DFT results

compound	space group	system	theory	remark	result
hydroxylated α-Al2O3(0001), with 15.3 bridging OH per nm²	-	surface O atom (bonded to H and 2 Al, and to Zr of the adsorbate; donating an H bond to O; 0.1 Å above the adsorbate-free surface's top heavy atom) beside intact adsorbed Zr(NMe2)4, coverage 0.73 per nm²	r2SCAN on r2SCAN+rVV10 geometries	-	ground-state partial charge on O from Bader analysis -1.48 e; QTAIM charge of O in the presence of the core hole, including the hole's charge -0.92 e
OH-terminated anatase TiO<sub>2</sub>(001) (4.7 terminal OH nm⁻²)	-	surface O atom (bonded to Ti, and to Hf of the adsorbate; 0.2 Å below the adsorbate-free surface's top heavy atom) beside the adsorbed product of the step O-H* + HfCl4 → O-HfCl3* + HCl, 0.78 nm⁻² coverage	r2SCAN on r2SCAN+rVV10 geometries	the real surface's full reconstruction is left out; the product may have lower forms	ground-state partial charge on O from Bader analysis -1.13 e; QTAIM charge of O in the presence of the core hole, including the hole's charge -0.70 e
GaInO<sub>4</sub>Zn	P2/m	defect pair of an interstitial hydrogen atom and interstitial oxygen, Ga and Zn ordered in rows, charge -1, atom: O with 1 H at 0.96 Å, 1 Ga at 1.92 Å, 2 Zn at 1.93 to 1.94 Å and 3 O at 2.35 to 2.40 Å, part of the defect	r²SCAN	-	ground-state q<sub>Bader</sub>(O) -1.26 e
monoclinic HfO<sub>2</sub>	-	interstitial hydrogen atom, q = +1	r²SCAN	-	Bader charge of one O atom 3.1 Å from the defect center -1.29 e; Bader charge of one O atom 3.7 Å from the defect center -1.35 e; Bader charge of one O atom 4.2 Å from the defect center -1.34 e; Bader charge of one O atom 4.6 Å from the defect center -1.34 e